Simulation summary

a-Sc2O3, one H2 molecule, at one cell's bottleneck, in a ring of 3 Sc and 3 O atoms, centred 1.83 Å from the nearest atom of the undisturbed glass, closest contact H to O 1.87 Å, at the transition state by r2SCAN+rVV10 (remark: a learned potential made the glass; bonds of the glass change; for the intact gas, which may also react with the glass) => Bader charge of the molecule -0.04 e, bond length in the molecule 0.747 Å, largest displacement of an atom of the glass 0.43 Å, strain energy of the glass 0.64 eV
a-As2Se3, one NO molecule, most favorable site in one cell, center to nearest glass atom 2.7 Å before insertion, shortest contact after insertion 2.91 Å for N–Se, no thermal motion by r2SCAN+rVV10 (remark: a learned potential made the glass; the search can miss sites where the gas takes an electron or reacts) => Bader charge of the molecule -0.15 e, share of the free molecule's spin that stays on it 0.95, bond length in the molecule 1.175 Å, largest displacement of an atom of the glass 0.48 Å, strain energy of the glass 0.04 eV